First-principles data

Task: estimate the GAM result for Ag1 Cd2 Pt3 (space group P4/mmm, #123).
Answer: energy of formation -0.21 eV/atom

Q: What does DFT-HSE06 give for Ga1 Ge2 Rh3 (space group P6/mmm, #191) (remark: doubtful: it includes the strain energy of another functional's geometry)?
A: The energy of formation is -0.66 eV/atom.

Task: estimate the DFT-r2SCAN result for CsCrP2S7 (space group C2).
Answer: net moment 0.27 μB/atom

Task: estimate the r²SCAN+SOC result for L21 Co2MnGa.
Answer: density of states within about 0.2 eV of the Fermi level 0.646 states/eV per atom, largest spin moment on one atom 3.013 μB and largest orbital moment on one atom, in size 0.012 μB
In the lab, it shows an ordered moment of 3 μB (L21, for Mn).